Crystal & Symmetry & Case & Method & Remark & Result & experiment \\
\hline
1T-hafnium disulfide & P$\bar{3}$m1, #164 & -1% [11$\bar{2}$0] uniaxial strain & GW (G0W0 from PBE) & - & calculated smallest direct gap 2.750 eV & - \\
α-MnTe & P63/mmc & -2% biaxial strain in the (0001) plane & PBE & doubtful & near-Fermi-level density of states (DOS, window half-width ≈ 0.2 eV) 0.179 states/eV per atom; energy relative to the unstrained structure 5.033 meV per atom & - \\
HfZrTi$_{2}$Se$_{8}$ & Pmm2, #25 & - & PBE+D3(BJ) & - & largest Zr–ligand distance in the first coordination shell 2.789 Å & - \\
ZrSiC$_{2}$ & P6$_{3}$mc, #186 & -2.25% [0001] uniaxial strain & MACE-MPA-0 (machine-learned potential) & - & average volume per atom 13 Å³/atom & - \\
L21 TiFe$_{2}$Sn & - & -2.4% biaxial strain parallel to (001) & vdW-DF-cx & doubtful: the pseudopotential, basis or grid may have caused an error; without LO-TO splitting & highest phonon wavenumber at q = 0 (without LO–TO splitting) 293 cm^-1 & - \\
NiAl$_{2}$ & P$\bar{3}$m1, #164 & - & EAM (force field) & doubtful: it relaxed to a cell whose proportions differ from the given one's by over 8% & average volume per atom 15 Å³/atom & - \\
Mn$_{2}$PdZn & P4/mmm, #123 & -0.5% biaxial strain parallel to (001) & PET-OMat-S (machine-learned potential) & - & energy relative to the unstrained structure 0.221 meV per atom; ⟨σ$_{∥}$⟩ (tension positive) -0.476 GPa & - \\
rutile iron(II) fluoride & P4$_{2}$/mnm, #136 & +3.38% shear, axes [110] and [001] & r2SCAN+rVV10 & - & net spin moment 0.0 μB/atom & FeF2 (amorphous): saturation moment per atom = 1.3 μB (film, approximate; saturated at high field, below 21 K, magnetization) \\
Ba3Pb3Nb4S16 & C2/m & - & PBE & - & formation energy from the elements -1.2 eV atom⁻¹ & - \\
AlBNP & P$\bar{6}$m2, #187 & +1.5% biaxial strain parallel to (0001) & PET-OMat-S+D3(BJ) (machine-learned potential) & without LO-TO splitting & highest phonon wavenumber at q = 0 (without LO–TO splitting) 978 cm^-1 & - \\
In$_{2}$AlSb$_{3}$ & I$\bar{4}$m2, #119 & same cell size and shape as Ga$_{2}$AlSb$_{3}$ & r2SCAN & - & calculated smallest direct gap 1.284 eV & - \\
Ta6C2N & P312 & +0.75% biaxial strain in the (0001) plane & PBE & - & a 5.420 Å; cell length c 4.915 Å; crystallographic density D$_{x}$ 14.92 g/cc; mean nearest-neighbour (NN) spacing 2.183 Å; minimum distance from Ta to its nearest neighbors 2.181 Å; largest Ta–ligand distance in the first coordination shell 2.193 Å & - \\